polar Pca2₁ phase of ZrO2 with 6.25 cat.% La and 6.25 cat.% Ta, (001) layer biaxially strained by +2%, one Zr28La2Ta2O64 quasirandom cell, no configurational averaging by r2SCAN+rVV10 => ECN(O) 3.2, average first-shell bond length of O 2.151 Å
Si(OSiH3)3-H + NH2O⁻ (Si-H cleavage in water, Si native oxide cluster model), explicit solvation by 3 further H2O, 1 mol dm⁻³ etchant, by an associative mechanism by ωB97M-V/C-PCM//B3LYP-D4 (remark: this method missed its lab check) => ΔG‡(25 °C, largest rise from reactants or any earlier minimum) 56.4 kJ mol⁻¹, log₁₀(k_TST/s⁻¹) per bond (25 °C, [etchant] = 1 M) 2.9
the reaction NH2* → NH* + H* on Al/Ir-terminated IrAl(110) by harmonic transition-state theory on RPBE//rev-vdW-DF2 => log10 of the forward rate constant in s⁻¹ at 200 °C 3.5, log10 of the forward rate constant in s⁻¹ at 300 °C 5.2, log10 of the forward rate constant in s⁻¹ at 400 °C 6.4, base-10 logarithm of the per-site reverse rate constant in s⁻¹ at 300 °C and unit coverages 2.6
CO2 adsorbed on OH-terminated amorphous InGaZnO4 (6.9 OH nm⁻²), coverage 0.86 per nm², reacted: CHO3 (with OH from the surface, on In and Zn) by RPBE-D3//r2SCAN+rVV10 (remark: not checked against measurements; one small patch, and a learned potential made the glass; the surface is metastable, as it has a lower form; other products may be lower) => energy of reactive adsorption from the gas phase, negative for exothermic adsorption -0.37 eV
clean (010)-oriented NiSi surface (Pnma convention, b shorter than a and c), Ta atom (in Cl3Ta; bonded to 3 Cl, and to Si and 2 Ni of the surface) of reacted TaCl5 (split into Cl3Ta (on Ni and Si) and 2 × Cl (on Si)), 0.89 nm⁻² coverage by r2SCAN ΔSCF on r2SCAN+rVV10 geometries (remark: not checked against measurements; the thin slab distorts; the surface is metastable, as it has a lower form; other products may be lower; less sure for a transition metal in a compound) => tantalum 4f7/2 core-electron binding energy shift (ΔCEBE) from Ta bonded to 5 Cl in gaseous TaCl5, after addition of the work function of the surface without adsorbate -4.75 eV, initial-state component of the Ta 4f7/2 XPS chemical shift with respect to Ta coordinated by 5 Cl in gaseous TaCl5, after addition of the adsorbate-free substrate's work function -1.70 eV, screening contribution ΔE_scr to the Ta 4f7/2 XPS shift from Ta with 5 Cl nearest neighbours in TaCl5 vapour, after adding the surface's pre-adsorption work function -3.05 eV
beta-Si3N4 (P63/m), oxygen-carbon pair (ON–CSi), charge 0, spin 1/2, on the N site with 3 Si at a mean 1.73 Å, about Cs symmetry, nucleus: Si with 4 N at 1.73 to 1.74 Å, 4.68 Å from the atom with the most spin, mean of 2 alike by DD-PBE0 on HSE06 geometries (remark: the isotropic part lacks core polarization) => Fermi-contact hyperfine coupling a for silicon-29 -4.14 MHz, b(²⁹Si) (A∥ = a + 2b) 0.12 MHz
Y-substituted wurtzite AlN (16.7% cation-site substitution), (0001) layer biaxially strained by +3%, one Al40Y8N48 quasirandom cell, no configurational averaging by LDA (remark: the same calculation in r2SCAN+rVV10 missed its lab check) => ε∞ perpendicular to c 5.12, ε∞ (E ∥ c) 5.28
oxygen-transfer redox reaction CuCl(g) + N2O(g) → CuOCl(g) + N2(g) by PBE0-D3(BJ)//ωB97X-D3(BJ) (remark: the same calculation in ωB97M-V missed its lab check on activation energies) => TS enthalpy at 298 K vs. separated reactants (triplet path, step 2 of 2) 139.9 kJ mol⁻¹
Cu substituting for Al at the coincidence interface of Al-terminated θ-CuAl2(001) with O-terminated α-quartz SiO2(0001), Al replaced by an antisite 1.7 Å from the interface, coverage one antisite per 1.08 nm², 3 and 5 surface cells matched, relative rotation 15°, SiO2 strained 3.5% and -0.4% by r²SCAN (remark: not checked against measurements; an idealized interface, with no sites tried inside the SiO2; the partner has distorted; a lower structure may exist) => bulk-to-segregation-site energy difference for the solute, substitutional in bulk CuAl2 as reference (negative = exothermic segregation) -0.27 eV
gaseous benzotriazole, C atom (bonded to N and 2 C; C-N 1.36 Å, C-C 1.39 to 1.41 Å), in the isolated-molecule limit by RPBE ΔSCF on r2SCAN+rVV10 geometries => carbon 1s ionisation energy referred to the vacuum level and calibrated against one measured line 291.64 eV, C 1s binding energy shift relative to C bonded to 4 H in gas-phase CH4 0.80 eV
amorphous In-Ga-Zn oxide (In:Ga:Zn = 1:1:2), O atom (bonded to 2 Ga and 1 Zn; 2.99 Å from the defect) at an O vacancy (charge 0; the missing O was bonded to 1 In and 2 Ga; nearest metals Ga at 1.5 Å, Ga at 1.6 Å, In at 2.3 Å, Zn at 3.1 Å and Ga at 3.4 Å) by r²SCAN (remark: not checked against measurements; a learned potential made the glass; with the core hole its sign may differ) => ΔEB(O 1s, initial state) with respect to the pristine-film O average 0.04 eV, change in the atom's initial-state O 1s binding energy on introducing the defect -0.03 eV
AlRu (Pm-3m), bound O–vacancy pair, with the vacancy on the Al site,, O coordinated by 2 Al and 2 Ru, one Ru displaced from its site onto the Al sublattice, vacancy formation energy included, O from H2O with H2 as by-product, removed Al referenced to elemental Al by RPBE on rescaled r2SCAN geometries (remark: not checked against measurements) => heat of solution without zero-point correction 4.65 eV, solution energy E_sol with r²SCAN ZPE 4.43 eV